DFT results

Q: What does r²SCAN on r²SCAN+rVV10 geometries give for a free-standing (010) film of 6 cation layers cut from antipolar orthorhombic (Pbca) ZrO2 (indexed on a 10.1 × 5.3 × 5.1 Å cell, bare) (remark: not checked against measurements)?
A: The surface formation energy (mean of both faces) is 1.72 J/m2, the total energy relative to the bulk m-phase (P21/c) is 497.8 meV per cation, the E(parent bulk) − E(monoclinic P21/c bulk) is 39.8 meV per cation and the absolute difference in E_vac between the top and bottom surfaces is 0.00 eV.

Task: estimate the r²SCAN on r²SCAN+rVV10 geometries result for an antipolar Pbca HfO2 (201) slab in vacuum (7 cation layers) (Miller indices referred to a 10.0 × 5.2 × 5.0 Å cell, clean surface) (remark: not checked against measurements).
Answer: surface formation energy (mean of both faces) 1.72 J/m2, total energy relative to the bulk m-phase (P21/c) 611.0 meV per cation, E(parent bulk) − E(monoclinic P21/c bulk) 44.1 meV per cation and absolute difference in E_vac between the top and bottom surfaces 0.01 eV